{"formula": "PbHg2STe2", "sg": "P3m1", "xc": "GGA-PBEsol", "heat of formation [eV per atom]": -0.1}
{"formula": "CuSiO3", "sg": "R32, rhombohedral", "xc": "MACE-MPA-0 (machine-learned potential)", "heat of formation [eV per atom]": -1.8}
{"formula": "WGeSi", "sg": "I4mm, tetragonal", "xc": "SevenNet-0 (machine-learned potential)", "heat of formation [eV per atom]": -0.2}
{"formula": "Bi2Ga4Se6Te3", "case": "sheet", "xc": "RPBE", "heat of formation [eV per atom]": -0.3}
{"formula": "BiCs2SbO4", "sg": "C2, monoclinic", "xc": "GGA-PBEsol", "heat of formation [eV per atom]": -1.3}
{"formula": "ordered Ga0.5In0.5N", "sg": "P4/mmm, tetragonal", "xc": "PET-MAD-S 1.6 (machine-learned potential)", "heat of formation [eV per atom]": 0.1}
{"formula": "SnCuAg2", "sg": "Pmm2, orthorhombic", "xc": "PET-OMAD-S (machine-learned potential)", "heat of formation [eV per atom]": 0.0}
{"formula": "AlAuI4", "sg": "R-3m, rhombohedral", "xc": "PBE+D3(BJ)", "heat of formation [eV per atom]": -0.4}
{"formula": "ordered ScTa0.5Nb0.5O4", "sg": "I-4, tetragonal", "xc": "r²SCAN+D3(BJ)-ATM", "remark": "doubtful: it includes the strain energy of another functional's geometry", "heat of formation [eV per atom]": -3.4}
{"formula": "RuFe", "sg": "P4/nmm, tetragonal", "xc": "MS2", "remark": "doubtful: it includes the strain energy of another functional's geometry", "heat of formation [eV per atom]": 0.1}
{"formula": "AlInO3", "sg": "R-3c, rhombohedral", "xc": "PBE+D3", "remark": "doubtful: it includes the strain energy of another functional's geometry", "heat of formation [eV per atom]": -2.2}
{"formula": "CdSiO3", "sg": "Cm, monoclinic", "xc": "r²SCAN", "heat of formation [eV per atom]": -2.0, "expt.": "CdSiO3 (phase not stated): formation enthalpy = -283.9 kcal/mol, or -2.462 eV/atom (298 K)"}
{"formula": "TaLaBa2O6", "sg": "R-3, rhombohedral", "xc": "r²SCAN", "remark": "doubtful: it includes the strain energy of another functional's geometry", "heat of formation [eV per atom]": -3.4}
{"formula": "FePbCaSrO6", "sg": "F-43m, cubic", "xc": "GGA-PBE", "heat of formation [eV per atom]": -1.7}
{"formula": "TiZnO2Cl2", "sg": "Pmm2, orthorhombic", "xc": "DFT-LDA", "remark": "doubtful: it includes the strain energy of another functional's geometry", "heat of formation [eV per atom]": -2.2}
{"formula": "ZnMo3N", "sg": "Pm-3m, cubic", "xc": "PET-OMat-S (machine-learned potential)", "heat of formation [eV per atom]": -0.1}